CdPbCl₆ (space group R3̄, #148) | HSE06 hybrid DFT | elastic constant C33: 46.14 GPa | elastic constant C44: 14.89 GPa | Voigt-Reuss-Hill Poisson ratio ν_VRH: 0.257 | longitudinal sound velocity v_l (polycrystalline): 2.951 km/s | transverse wave speed c_T in a polycrystalline solid: 1.687 km/s | elastic Debye temperature θ_D: 186.7 K
Ti₃VC₃N (space group R3m, #160) | DFT (PBEsol) | elastic constant C33: 541.2 GPa | elastic constant C44: 225.8 GPa | Voigt-Reuss-Hill Poisson ratio ν_VRH: 0.207 | longitudinal sound velocity v_l (polycrystalline): 10.31 km/s | transverse wave speed c_T in a polycrystalline solid: 6.266 km/s | elastic Debye temperature θ_D: 975.5 K
PtCu₆ (space group R3̄, #148) | r2SCAN meta-GGA | elastic constant C33: 292.6 GPa | elastic constant C44: 45.81 GPa | Voigt-Reuss-Hill Poisson ratio ν_VRH: 0.358 | longitudinal sound velocity v_l (polycrystalline): 4.705 km/s | transverse wave speed c_T in a polycrystalline solid: 2.214 km/s | elastic Debye temperature θ_D: 323.2 K
Ba2AuNiSb2 (space group P-6m2) | r2SCAN meta-GGA | elastic constant C33: 73.56 GPa | elastic constant C44: 25.97 GPa | Voigt-Reuss-Hill Poisson ratio ν_VRH: 0.282 | longitudinal sound velocity v_l (polycrystalline): 3.534 km/s | transverse wave speed c_T in a polycrystalline solid: 1.947 km/s | elastic Debye temperature θ_D: 207.9 K
ScSiSe3 (space group P-31m) | DFT-LDA | elastic constant C33: 34.49 GPa | elastic constant C44: 9.14 GPa | Voigt-Reuss-Hill Poisson ratio ν_VRH: 0.244
Zr₃V₂C₃N₂ (space group I4/mmm, #139) | DFT (PBEsol) | elastic constant C33: 502.1 GPa | elastic constant C44: 142.2 GPa | Voigt-Reuss-Hill Poisson ratio ν_VRH: 0.230 | longitudinal sound velocity v_l (polycrystalline): 8.580 km/s | transverse wave speed c_T in a polycrystalline solid: 5.084 km/s | elastic Debye temperature θ_D: 754.6 K
Ca₃Al₃Ge₂NbO₁₄ (space group P321, #150) | r2SCAN meta-GGA | elastic constant C33: 239.1 GPa | elastic constant C44: 49.79 GPa | Voigt-Reuss-Hill Poisson ratio ν_VRH: 0.318 | longitudinal sound velocity v_l (polycrystalline): 6.628 km/s | transverse wave speed c_T in a polycrystalline solid: 3.423 km/s | elastic Debye temperature θ_D: 495.2 K
MgPb₄S₃Se₂ (space group I4/mmm, #139) | DFT (PBEsol) | elastic constant C33: 122.3 GPa | elastic constant C44: 10.50 GPa | Voigt-Reuss-Hill Poisson ratio ν_VRH: 0.294 | longitudinal sound velocity v_l (polycrystalline): 3.442 km/s | transverse wave speed c_T in a polycrystalline solid: 1.859 km/s | elastic Debye temperature θ_D: 209.6 K
ordered Ge₀.₁₂₅Si₀.₈₇₅ (space group P4̄m2, #115) | DFT (PBEsol) | elastic constant C33: 151.2 GPa | elastic constant C44: 72.85 GPa | Voigt-Reuss-Hill Poisson ratio ν_VRH: 0.227 | empirically estimated Vickers hardness: 9.143 GPa | longitudinal sound velocity v_l (polycrystalline): 7.902 km/s | transverse wave speed c_T in a polycrystalline solid: 4.696 km/s
SrNa2S2 (space group I4/mmm), on the lattice of SrAg2S2 | DFT (PBEsol) | elastic constant C33: 127.5 GPa | elastic constant C44: 4.10 GPa | Voigt-Reuss-Hill Poisson ratio ν_VRH: 0.390
NbIr₂Al₃ (space group P4/mmm, #123), constrained to the NbNi₂Al₃ lattice | r2SCAN meta-GGA | elastic constant C33: 378.6 GPa | elastic constant C44: 186.7 GPa | Voigt-Reuss-Hill Poisson ratio ν_VRH: 0.280 | longitudinal sound velocity v_l (polycrystalline): 6.525 km/s | transverse wave speed c_T in a polycrystalline solid: 3.606 km/s | elastic Debye temperature θ_D: 505.0 K
K₂MgCoH₆ (space group P3̄m1, #164) | r2SCAN meta-GGA | elastic constant C33: 116.9 GPa | elastic constant C44: 10.89 GPa | Voigt-Reuss-Hill Poisson ratio ν_VRH: 0.218 | longitudinal sound velocity v_l (polycrystalline): 4.752 km/s | transverse wave speed c_T in a polycrystalline solid: 2.854 km/s | elastic Debye temperature θ_D: 390.9 K
BaHfV2O8 (space group P-3m1) | DFT (PBEsol) | elastic constant C33: 99.39 GPa | elastic constant C44: 25.35 GPa | Voigt-Reuss-Hill Poisson ratio ν_VRH: 0.323 | longitudinal sound velocity v_l (polycrystalline): 4.834 km/s | transverse wave speed c_T in a polycrystalline solid: 2.474 km/s | elastic Debye temperature θ_D: 325.4 K
RhTeBr (space group P3m1, #156) | rev-vdW-DF2 | elastic constant C33: 26.95 GPa | elastic constant C44: 10.50 GPa | Voigt-Reuss-Hill Poisson ratio ν_VRH: 0.289
Zr₂InC MAX phase (space group P6₃/mmc, #194) | HSE06 hybrid DFT | elastic constant C33: 239.8 GPa | elastic constant C44: 85.36 GPa | Voigt-Reuss-Hill Poisson ratio ν_VRH: 0.204 | longitudinal sound velocity v_l (polycrystalline): 6.032 km/s | transverse wave speed c_T in a polycrystalline solid: 3.679 km/s | elastic Debye temperature θ_D: 459.5 K
MgCdS2 (space group P-4m2) | HSE06 hybrid DFT | elastic constant C33: 71.87 GPa | elastic constant C44: 29.17 GPa | Voigt-Reuss-Hill Poisson ratio ν_VRH: 0.350 | longitudinal sound velocity v_l (polycrystalline): 4.969 km/s | transverse wave speed c_T in a polycrystalline solid: 2.389 km/s | elastic Debye temperature θ_D: 277.0 K
LiIrGe2O6 (space group R3) | HSE06 hybrid DFT | elastic constant C33: 296.4 GPa | elastic constant C44: 85.05 GPa | Voigt-Reuss-Hill Poisson ratio ν_VRH: 0.297 | longitudinal sound velocity v_l (polycrystalline): 6.407 km/s | transverse wave speed c_T in a polycrystalline solid: 3.444 km/s | elastic Debye temperature θ_D: 540.1 K
TaPtS₃Se (space group P3m1, #156) | rVV10 | elastic constant C33: 41.89 GPa | elastic constant C44: 15.70 GPa | Voigt-Reuss-Hill Poisson ratio ν_VRH: 0.252
V₅Al₂C₃ (space group R3̄m, #166) | DFT (PBEsol) | elastic constant C33: 359.5 GPa | elastic constant C44: 166.2 GPa | Voigt-Reuss-Hill Poisson ratio ν_VRH: 0.195 | longitudinal sound velocity v_l (polycrystalline): 8.823 km/s | transverse wave speed c_T in a polycrystalline solid: 5.432 km/s | elastic Debye temperature θ_D: 799.9 K
Ba₂AuO₂I (space group R3̄m, #166) | DFT (PBEsol) | elastic constant C33: 64.67 GPa | elastic constant C44: 12.11 GPa | Voigt-Reuss-Hill Poisson ratio ν_VRH: 0.356 | longitudinal sound velocity v_l (polycrystalline): 3.122 km/s | transverse wave speed c_T in a polycrystalline solid: 1.477 km/s | elastic Debye temperature θ_D: 163.4 K
Cs₂NiH₅ (space group P4/mmm, #123) | DFT (PBEsol) | elastic constant C33: 41.87 GPa | elastic constant C44: 18.03 GPa | maximum phonon frequency at Γ (simulation cell): 1797 cm-1 | Voigt-Reuss-Hill Poisson ratio ν_VRH: 0.233 | longitudinal sound velocity v_l (polycrystalline): 3.218 km/s | transverse wave speed c_T in a polycrystalline solid: 1.900 km/s
Ta₃Mo₂CN₄ (space group P3m1, #156) | DFT (PBEsol) | elastic constant C33: 824.6 GPa | elastic constant C44: 211.9 GPa | Voigt-Reuss-Hill Poisson ratio ν_VRH: 0.234 | longitudinal sound velocity v_l (polycrystalline): 7.273 km/s | transverse wave speed c_T in a polycrystalline solid: 4.289 km/s | elastic Debye temperature θ_D: 647.6 K
Ta₂Co (space group I4/mcm, #140) | r2SCAN meta-GGA | elastic constant C33: 400.6 GPa | elastic constant C44: 82.62 GPa | Voigt-Reuss-Hill Poisson ratio ν_VRH: 0.345 | longitudinal sound velocity v_l (polycrystalline): 4.761 km/s | transverse wave speed c_T in a polycrystalline solid: 2.317 km/s | elastic Debye temperature θ_D: 312.2 K
Mg5RhCu (space group P4/mmm), on the lattice of Mg5RhAg | r2SCAN meta-GGA | elastic constant C33: 65.94 GPa | elastic constant C44: 32.84 GPa | Voigt-Reuss-Hill Poisson ratio ν_VRH: 0.289 | longitudinal sound velocity v_l (polycrystalline): 4.940 km/s | transverse wave speed c_T in a polycrystalline solid: 2.693 km/s | elastic Debye temperature θ_D: 331.4 K